Simulation summary

amorphous phase of In-Ga-Zn-O with 5:1:6 cation stoichiometry, O atom (bonded to 3 Zn at 1.89 to 1.91 Å), pristine, quenched model 3 by r²SCAN (remark: such values missed their lab check; a learned potential made the glass) -> ¹⁷O quadrupolar coupling constant C_Q 3.32 MHz, quadrupolar asymmetry parameter η<sub>Q</sub> 0.62
dried amorphous SiO<sub>2</sub> substrate with exposed, strained silicon sites and 1.4 × 10¹⁴ free OH groups per cm², C atom (in C2H3O2; bonded to 2 O and C) of reacted acetic acid (split into C2H3O2 (on Si) and H (on O)), adsorption density 0.69 nm⁻² by r2SCAN on r2SCAN+rVV10 geometries (remark: one small patch, and a learned potential made the glass; the surface is metastable, as it has a lower form; other products may be lower; less sure, as electrons probably drifted into a level that the hole pulls down) -> Bader atomic charge q(C) in the core-hole final state, hole charge counted 0.46 e, gain in QTAIM electron population of the adsorbate due to the core hole (exaggerates the charge transfer) 0.13
2H-molybdenum disulfide [P6<sub>3</sub>/mmc], fluorine incorporated on the sulfur sublattice, 2H polytype, at the measured lattice, charge -1, atom: S with 3 Mo at 2.39 to 2.43 Å, 3.5 Å from the defect by r2SCAN ΔSCF (remark: such values missed their lab check, which had only other elements) -> S 2p core-level shift relative to the perfect crystal -0.54 eV, initial-state component of the sulfur 2p XPS chemical shift, referenced to the defect-free host -0.50 eV, final-state relaxation contribution to the S 2p BE shift from the perfect-lattice value -0.04 eV
pseudomorphic Rh on Os(0001) by rev-vdW-DF2 (remark: the same calculation in r2SCAN+rVV10 missed its lab check on wetting) -> film growth energy per atom for ML 1 with unstrained bulk metal as the reference (negative sign = wetting) -0.39 eV, differential formation energy per atom of monolayer 2 (reference: unstrained bulk metal) 0.05 eV, differential formation energy per atom of monolayer 3 (reference: unstrained bulk metal) 0.06 eV, surface energy change Δγ at 1 ML, with the film metal referenced to its bulk -0.95 J m⁻², adsorption energy per atom of the first monolayer, free-atom reference (positive = exothermic) 6.50 eV, first-monolayer subsurface energy relative to the surface overlayer, per atom (negative if burial is favoured) 0.58 eV
gas-phase dissociative ionization e⁻ + MePO3H2 → CH2P(O)(OH)2⁺ (rearranged) + H + 2 e⁻, parent molecule: methylphosphonic acid by r2SCAN-D4//ωB97X-D3(BJ) (remark: not checked against measurements) -> reaction threshold energy from thermochemistry at 0 K 12.51 eV
m-HfO<sub>2</sub>(001) on a-SiO<sub>2</sub>, O atom (bonded to 2 Hf at 1.91 to 1.99 Å with an angle of 158°; 2.6 Å from the defect's centre; 0.6 Å into the monoclinic HfO2 from the interface) at an O vacancy with added 2 H (charge -2; 1.2 Å into the monoclinic HfO2 from the interface) in a stack by r2SCAN ΔSCF on HSE06 geometries (remark: atoms' shifts narrowly missed their lab check; one small model of the interface) -> O 1s core-level shift relative to the same atom in the defect-free structure -0.95 eV
porous OSG (SiCOH) with CH3/Si = 2/3 (Si<sub>27</sub>C<sub>18</sub>O<sub>45</sub>H<sub>54</sub> cell), one He atom by PBE0-D3(BJ) on r2SCAN+rVV10 geometries (remark: not checked against measurements; the glass is a bond-switching model; in some cells the top is approximate, as no saddle converged) -> energy barrier for permeation from the gas phase to the highest saddle point on the most favourable path through the glass, median across 5 simulation cells -0.02 eV, median diffusion activation energy E<sub>D</sub> (5 cells, maximum along the most favourable pathway through the glass, measured from the most stable site) 0.01 eV
amorphous InGaZnO4 of low density (5.53 g/cm³), O atom (bonded to 2 Ga and 1 Zn; 2.64 Å from the defect) at an O vacancy holding two H (charge +2; as one H on metal and a hydroxyl; the missing O was bonded to 1 In, 1 Ga and 1 Zn; nearest metals Zn at 1.9 Å, In at 2.1 Å, Ga at 2.7 Å, Zn at 3.4 Å and Zn at 3.4 Å) by HSE06 on r2SCAN geometries (remark: such values missed their lab check; a learned potential made the glass) -> ¹⁷O quadrupolar coupling constant C_Q 6.04 MHz